With WC, we obtain for a Fe4Mn(0001) slab (R-3m, rhombohedral) (8.0 Å thick film) a mean density of states in a window of roughly ±0.2 eV centred on E_F of 1.215 states/eV per atom, a spin polarization P close to the Fermi level of 22.82 % and a maximum local spin moment of 2.844 Bohr magnetons. Calculations on a CuAg7(1 0 0) slab (Cmmm, orthorhombic) (7.8 Å thick film) with r²SCAN yield a mean density of states in a window of roughly ±0.2 eV centred on E_F of 0.254 states/eV per atom. Calculations on Sn2TaSe6 (C2/m, monoclinic) with r2SCAN+D3(BJ) yield a mean density of states in a window of roughly ±0.2 eV centred on E_F of 0.195 states/eV per atom. With HSE, we obtain for an Al3Pt2(11-20) slab (P-3m1, trigonal) (8.4 Å thick film) a mean density of states in a window of roughly ±0.2 eV centred on E_F of 0.201 states/eV per atom. With HSE, we obtain for the (10-11) surface of AlB2-type YB2 (P6/mmm) (20.5 Å film) a mean density of states in a window of roughly ±0.2 eV centred on E_F of 0.226 states/eV per atom. With GGA-PBEsol, we obtain for the (010) surface of Ni2GeSi (Pmc21) (11.3 Å film) a mean density of states in a window of roughly ±0.2 eV centred on E_F of 0.488 states/eV per atom. With r²SCAN, we obtain for the (10-10) surface of Ba2CuZn (P63/mmc) (11.6 Å film) (remark: doubtful: the k-mesh, or the interpolation on it, may be too coarse) a mean density of states in a window of roughly ±0.2 eV centred on E_F of 0.907 states/eV per atom. With WC, we obtain for an Al6Ga2Fe(10-10) slab (P-62m, hexagonal) (6.1 Å thick film) a mean density of states in a window of roughly ±0.2 eV centred on E_F of 0.543 states/eV per atom, a spin polarization P close to the Fermi level of -23.33 % and a maximum local spin moment of 0.853 Bohr magnetons. With GGA-PBEsol, we obtain for the (100) surface of ZrTiGeSi3 (C2) (4.3 Å film) a mean density of states in a window of roughly ±0.2 eV centred on E_F of 0.501 states/eV per atom. With HSE, we obtain for a SnNi2(10-10) slab (P63/mmc, hexagonal) (11.0 Å thick film) a mean density of states in a window of roughly ±0.2 eV centred on E_F of 0.482 states/eV per atom. With GGA-PBEsol, we obtain for a slab model of the (10-11) surface of Zr2Mg (about 14 Å thick, with indium in place of the outermost magnesium) a mean density of states in a window of roughly ±0.2 eV centred on E_F of 1.075 states/eV per atom. Calculations on the (0001) surface of D019 WIr3 (P63/mmc) (6.6 Å film) with GGA-PBEsol yield a mean density of states in a window of roughly ±0.2 eV centred on E_F of 0.644 states/eV per atom. With HISS, we obtain for a slab model of the (001) surface of Ni3P (about 10 Å thick, with cobalt in place of the outermost nickel) a mean density of states in a window of roughly ±0.2 eV centred on E_F of 0.220 states/eV per atom, a spin polarization P close to the Fermi level of 7.26 % and a maximum local spin moment of 1.850 Bohr magnetons. Calculations on an AlGa2PtLa(1 0 0) slab (Imm2, orthorhombic) (8.5 Å thick film) with rev-vdW-DF2 (remark: doubtful) yield a mean density of states in a window of roughly ±0.2 eV centred on E_F of 0.621 states/eV per atom. With GGA-PBEsol, we obtain for a (10-11) film of FeSn (about 8 Å thick, with In for the outermost Sn) a mean density of states in a window of roughly ±0.2 eV centred on E_F of 0.997 states/eV per atom, a spin polarization P close to the Fermi level of -28.10 % and a maximum local spin moment of 2.378 Bohr magnetons. With GGA-PBEsol, we obtain for a slab model of the (100) surface of ZrPdSb2 (thickness: approx. 8 Å, indexing: ordered cell, substitution: Bi for outermost Sb) (remark: doubtful) a mean density of states in a window of roughly ±0.2 eV centred on E_F of 0.684 states/eV per atom. Calculations on the (110) surface of Sc3CuO (Cmcm) (9.4 Å film) with HISS yield a mean density of states in a window of roughly ±0.2 eV centred on E_F of 0.612 states/eV per atom. With r²SCAN, we obtain for the (101) surface of RuNi4Al5 (P4/mmm) (11.4 Å film) a mean density of states in a window of roughly ±0.2 eV centred on E_F of 0.546 states/eV per atom. Calculations on InPdHf (P-62m, hexagonal) with r2SCAN-L yield a mean density of states in a window of roughly ±0.2 eV centred on E_F of 0.466 states/eV per atom. Calculations on GaCu2NiSc4 (R-3m, rhombohedral) with r²SCAN yield a mean density of states in a window of roughly ±0.2 eV centred on E_F of 0.666 states/eV per atom. With LDA, we obtain for a RhIrMnHf(1 1 0) slab (F-43m, cubic) (4.4 Å thick film) a mean density of states in a window of roughly ±0.2 eV centred on E_F of 0.769 states/eV per atom, a spin polarization P close to the Fermi level of 12.53 % and a maximum local spin moment of 3.658 Bohr magnetons. With r²SCAN, we obtain for an AlFe2(1 0 0) slab (I4/mmm, tetragonal) (5.7 Å thick film) a mean density of states in a window of roughly ±0.2 eV centred on E_F of 0.456 states/eV per atom, a spin polarization P close to the Fermi level of -20.59 % and a maximum local spin moment of 2.952 Bohr magnetons. With N12, we obtain for SnPt2Y2 (P4/mbm, tetragonal) a mean density of states in a window of roughly ±0.2 eV centred on E_F of 0.522 states/eV per atom. With OFR2, we obtain for Zn5Cu4Rh (P4/mmm, tetragonal) a mean density of states in a window of roughly ±0.2 eV centred on E_F of 0.276 states/eV per atom. Calculations on a RhFe2Ti(1 1 0) slab (F-43m, cubic) (6.2 Å thick film) with GGA-PBEsol (remark: doubtful) yield a mean density of states in a window of roughly ±0.2 eV centred on E_F of 0.821 states/eV per atom, a spin polarization P close to the Fermi level of -46.59 % and a maximum local spin moment of 2.898 Bohr magnetons. Calculations on CuRh8 (I4/mmm, tetragonal) with HSE yield a mean density of states in a window of roughly ±0.2 eV centred on E_F of 1.090 states/eV per atom. With GGA-PBEsol, we obtain for an ordered Zr0.5Ti0.5N(0 0 1) slab (I41/amd, tetragonal) (8.8 Å thick film) a mean density of states in a window of roughly ±0.2 eV centred on E_F of 0.506 states/eV per atom. With r2SCAN+rVV10, we obtain for HfSTe (P21/m) a mean density of states in a window of roughly ±0.2 eV centred on E_F of 0.050 states/eV per atom. With HSE, we obtain for SrCo2PAs (I4mm) a mean density of states in a window of roughly ±0.2 eV centred on E_F of 0.292 states/eV per atom, a spin polarization P close to the Fermi level of 58.63 % and a maximum local spin moment of 1.087 Bohr magnetons. Calculations on a Zr3Sc2C4(0 0 1) slab (C2/m, monoclinic) (14.1 Å thick film) with vdW-DF2 yield a mean density of states in a window of roughly ±0.2 eV centred on E_F of 0.477 states/eV per atom. Calculations on an AgAuZr6(1 0 0) slab (I4/mmm, tetragonal) (6.7 Å thick film) with r²SCAN yield a mean density of states in a window of roughly ±0.2 eV centred on E_F of 1.422 states/eV per atom. Calculations on a Ni2Ru3Mo(0 1 0) slab (Amm2, orthorhombic) (6.7 Å thick film) with GGA-PBEsol yield a mean density of states in a window of roughly ±0.2 eV centred on E_F of 1.415 states/eV per atom.